DFT results

HSE run on SrCu7O12 (space group Im-3, #204) finished: calculated band gap = 0.00 eV
HSE run on Cs3Ca2US6 (space group C2/m, #12) finished: calculated band gap = 2.90 eV